DFT results

r2SCAN+rVV10 run on zero-bias MIM junction of FE Hf0.5Zr0.5O2(111) (Pca2_1) with Ru(0001) on both sides, 6 cation planes thick, ordered alloy, hcp Ru strained to fit the film, abrupt single-domain model, polarization counted from cubic fluorite, with Zr in place of all the outermost cations at its top interface, polarized away from the top interface, planes counted from the interface that the polarization points away from (remark: not checked against measurements) finished: out-of-plane polar cation-anion offset in cation plane 1 = 0.17 Å, out-of-plane polar cation-anion offset in cation plane 2 = 0.19 Å, out-of-plane polar cation-anion offset in cation plane 3 = 0.18 Å, out-of-plane polar cation-anion offset in cation plane 4 = 0.18 Å, out-of-plane polar cation-anion offset in cation plane 5 = 0.18 Å, out-of-plane polar cation-anion offset in cation plane 6 = 0.23 Å
r2SCAN+rVV10 run on V(001)/P4mm-KNbO3(001)/V(001) junction in short circuit, 17 cation planes thick, ending in KO, bcc V strained to fit the film, started as one domain, polarity named as it started, planes counted from the interface that the polarization points away from (remark: not checked against measurements; the electrode is strained by up to 5.8%; the film split into two opposed domains, so its polarization and field are only means) finished: out-of-plane polar cation-anion offset in cation plane 1 = 0.42 Å, out-of-plane polar cation-anion offset in cation plane 2 = 0.17 Å, out-of-plane polar cation-anion offset in cation plane 3 = 0.12 Å, out-of-plane polar cation-anion offset in cation plane 4 = 0.16 Å, out-of-plane polar cation-anion offset in cation plane 5 = 0.09 Å, out-of-plane polar cation-anion offset in cation plane 6 = 0.13 Å
r2SCAN+rVV10 run on short-circuited metal-insulator-metal stack (metal: Pt(111), insulator: wurtzite Al0.67Sc0.33N(0001)), 8 cation planes thick, ordered alloy with zigzag chains of the rarer cation, fcc Pt strained to fit the film, abrupt single-domain model, polarized from bottom to top, with one added H atom in the top electrode, one per 55 Å², neutral cell, planes counted from the interface that the polarization points away from (remark: not checked against measurements) finished: out-of-plane polar cation-anion offset in cation plane 1 = 0.44 Å, out-of-plane polar cation-anion offset in cation plane 2 = 0.52 Å, out-of-plane polar cation-anion offset in cation plane 3 = 0.51 Å, out-of-plane polar cation-anion offset in cation plane 4 = 0.51 Å, out-of-plane polar cation-anion offset in cation plane 5 = 0.51 Å, out-of-plane polar cation-anion offset in cation plane 6 = 0.51 Å
r2SCAN+rVV10 run on a shorted capacitor of polar (Pca21) Hf0.5Zr0.5O2 (111) between Ir(111) electrodes, 6 cation planes thick, ordered alloy, fcc Ir strained to fit the film, abrupt single-domain model, polarization counted from cubic fluorite, with 1/2 O removed and 1/2 N added for each outermost cation at its top interface, polarized toward the top interface, planes counted from the interface that the polarization points away from (remark: not checked against measurements) finished: out-of-plane polar cation-anion offset in cation plane 1 = 0.11 Å, out-of-plane polar cation-anion offset in cation plane 2 = 0.16 Å, out-of-plane polar cation-anion offset in cation plane 3 = 0.15 Å, out-of-plane polar cation-anion offset in cation plane 4 = 0.15 Å, out-of-plane polar cation-anion offset in cation plane 5 = 0.16 Å
r2SCAN+rVV10 run on ferroelectric Pca2_1 Hf0.5Zr0.5O2(001) film sandwiched between Ta-terminated TaN(111) electrodes under short-circuit conditions, 8 cation planes thick, ordered alloy, rock-salt TaN strained to fit the film, abrupt single-domain model, polarization counted from cubic fluorite, with 1/2 O added for each outermost cation at its top interface, polarized away from the top interface, planes counted from the interface that the polarization points away from (remark: not checked against measurements; an electrode reconstructed) finished: out-of-plane polar cation-anion offset in cation plane 1 = 0.37 Å, out-of-plane polar cation-anion offset in cation plane 2 = 0.32 Å, out-of-plane polar cation-anion offset in cation plane 3 = 0.33 Å, out-of-plane polar cation-anion offset in cation plane 4 = 0.33 Å, out-of-plane polar cation-anion offset in cation plane 5 = 0.34 Å, out-of-plane polar cation-anion offset in cation plane 6 = 0.34 Å
r2SCAN+rVV10 run on (0001)-oriented wurtzite-type AlN between Ru(0001) electrodes at zero bias, 8 cation planes thick, hcp Ru strained to fit the film, abrupt single-domain model, with 1/3 H added for each outermost cation at its top interface, polarized toward the top interface, planes counted from the interface that the polarization points away from (remark: not checked against measurements) finished: out-of-plane polar cation-anion offset in cation plane 1 = 0.57 Å, out-of-plane polar cation-anion offset in cation plane 2 = 0.59 Å, out-of-plane polar cation-anion offset in cation plane 3 = 0.59 Å, out-of-plane polar cation-anion offset in cation plane 4 = 0.59 Å, out-of-plane polar cation-anion offset in cation plane 5 = 0.59 Å, out-of-plane polar cation-anion offset in cation plane 6 = 0.59 Å
r2SCAN+rVV10 run on short-circuited TiC(111)/ZnO(0001)/TiC(111) capacitor with a wurtzite film and Ti-terminated electrodes, 8 cation planes thick, rock-salt TiC strained to fit the film, single domain, planes counted from the interface that the polarization points away from (remark: not checked against measurements; the electrode is strained by up to 5.7%; an interface reacted) finished: out-of-plane polar cation-anion offset in cation plane 1 = 0.73 Å, out-of-plane polar cation-anion offset in cation plane 2 = 0.70 Å, out-of-plane polar cation-anion offset in cation plane 3 = 0.68 Å, out-of-plane polar cation-anion offset in cation plane 4 = 0.66 Å, out-of-plane polar cation-anion offset in cation plane 5 = 0.66 Å, out-of-plane polar cation-anion offset in cation plane 6 = 0.66 Å
r2SCAN+rVV10 run on a shorted capacitor of wurtzite Ga0.67Sc0.33N (0001) between Si-ended NiSi2(111) electrodes, 8 cation planes thick, ordered alloy with zigzag chains of the rarer cation, fluorite-type NiSi2 strained to fit the film, abrupt single-domain model, planes counted from the interface that the polarization points away from (remark: not checked against measurements) finished: out-of-plane polar cation-anion offset in cation plane 1 = 0.54 Å, out-of-plane polar cation-anion offset in cation plane 2 = 0.57 Å, out-of-plane polar cation-anion offset in cation plane 3 = 0.58 Å, out-of-plane polar cation-anion offset in cation plane 4 = 0.58 Å, out-of-plane polar cation-anion offset in cation plane 5 = 0.58 Å, out-of-plane polar cation-anion offset in cation plane 6 = 0.58 Å
r2SCAN+rVV10 run on short-circuited HfN(111)/Al0.75Y0.25N(0001)/HfN(111) capacitor with a wurtzite film and Hf-terminated electrodes, 8 cation planes thick, ordered alloy with zigzag chains of the rarer cation, rock-salt HfN strained to fit the film, abrupt single-domain model, planes counted from the interface that the polarization points away from (remark: not checked against measurements) finished: out-of-plane polar cation-anion offset in cation plane 1 = 0.57 Å, out-of-plane polar cation-anion offset in cation plane 2 = 0.59 Å, out-of-plane polar cation-anion offset in cation plane 3 = 0.58 Å, out-of-plane polar cation-anion offset in cation plane 4 = 0.58 Å, out-of-plane polar cation-anion offset in cation plane 5 = 0.58 Å, out-of-plane polar cation-anion offset in cation plane 6 = 0.58 Å